Computed values

Calculations on the complex of IrHF5 with AlH2F formed when IrF6 and AlH3 exchange ligands in the gas phase (quartet state) with PW6B95-D3(BJ)//ωB97X-D3(BJ) (remark: not checked against measurements; a structure keeps a stray imaginary mode; strong spin-orbit coupling is left out) yield a H(298 K) − ΣH(free reactants, 298 K) of -486.7 kJ mol⁻¹.
Calculations on a Si-on-Hf substitution complexed with a N-on-O substitution (Si(Hf)–N(O)) in m-hafnium oxide (defect charge 0, S = 1/2, O position (4 × Hf, d_avg = 2.20 Å), ~C1 point symmetry) with hybrid DFT (HSE06) (remark: this charge is never the stable one) yield a combined contribution of all hafnium atoms to the net spin magnetisation of 0.01 electrons, a combined contribution of all nitrogen atoms to the net spin magnetisation of 0.77 electrons, a combined contribution of all oxygen atoms to the net spin magnetisation of 0.22 electrons and a combined contribution of all silicon atoms to the net spin magnetisation of 0.00 electrons.
With transition-state theory on rev-vdW-DF2//r2SCAN+rVV10, we obtain for the reaction O-H* + Ru(EtCp)2 → O-Ru(EtCp)* + EtCpH (Ru(EtCp)2 = bis(ethylcyclopentadienyl)ruthenium) at a full inhibitor layer of acetic acid (bound by AcOH + OH* → C2H3O2* + H2O; 3.4 per nm²) on amorphous SiO2 with 4.1 OH per 100 Å² of surface (10 Pa gas pressure, 1.45 nm² cell) (remark: not checked against measurements; one patch of a glass that a learned potential made; the slab has a lower form; with estimated vibrations) a log₁₀ of the net reaction rate per surface site (s⁻¹) at 150 °C, side reactions ignored of -28.6, a log₁₀ of the net reaction rate per surface site (s⁻¹) at 250 °C, side reactions ignored of -23.8 and a log₁₀ of the net reaction rate per surface site (s⁻¹) at 350 °C, side reactions ignored of -20.5.
With DFT (PBEsol), we obtain for anatase-type TiO2 with Sn occupying 2 of the Ti sites in 8 formula units (one special quasirandom structure, stress-free, space group C2/m, axes of the ideal anatase cell ordered a ≤ b) (remark: the same calculation in PBEsol on the r2SCAN+rVV10 structure missed its lab check) an optical dielectric constant ε_opt (E ∥ a) of 6.00, a high-frequency dielectric constant along b of 5.81 and a high-frequency dielectric constant along c of 5.62.